DFT results

[hybrid DFT (HSE06)] hexagonal molybdenum disilicide, Pᵢ defect: d_min(P–Si), q = +1 = 2.03 Å